Calculated properties

r²SCAN+D3(BJ) gives a two-dimensional structure of trigonal GeSeTe in #156 (1-layer slab) (remark: doubtful) an E_vac − EF of 5.32 eV.
DFT-HSE06 predicts that tetragonal Rh₅Zn (1 0 1) in #123 (7.8 Å thick film) has an E_vac − EF of 4.51 eV.
AM05 gives hexagonal Rh₂SnY (101̄0) in #194 (11.5 Å thick film) an E_vac − EF of 3.52 eV.
DFT-PBEsol gives a (001) surface slab of Ga₂NbV₂ (film thickness ca. 10 Å, Miller indices {110} in the underlying tetragonal lattice, Ta substitution at the outermost V positions) an E_vac − EF of 3.78 eV.
DFT-r2SCAN predicts that orthorhombic Al₂Ti (1 0 0) in #59 (7.7 Å thick film) has an E_vac − EF of 3.75 eV.
DFT-HSE06 predicts that cubic AlIrMn₂ (1 1 0) in #216 (4.1 Å thick film) (remark: doubtful) has an E_vac − EF of 4.02 eV.
DFT-HSE06 gives monoclinic Co₂Fe₈Si (1 0 0) in #12 (20.6 Å thick film) an E_vac − EF of 4.15 eV.
DFT-PBEsol gives a P-on-S substitution (P_S) (site 3 of 3) in a sheet of ordered ZrS₁.₇₅Se₀.₂₅ (substituted fraction x = 1/21) (remark: doubtful) an E_vac − EF of 6.31 eV.
r²SCAN+rVV10 gives hexagonal Al₂Sc (101̄0) in #194 (13.8 Å thick film) an E_vac − EF of 3.73 eV.
optB88-vdW gives tetragonal Hf₅NbRu₄ (1 1 0) in #123 (9.1 Å thick film) an E_vac − EF of 4.53 eV.
DFT-PBEsol predicts that monoclinic AgInSn₃ (0 0 1) in #12 (11.6 Å thick film) has an E_vac − EF of 4.08 eV.
DFT-r2SCAN gives cubic AuMgSb (1 1 0) in #216 (9.1 Å thick film) an E_vac − EF of 4.01 eV.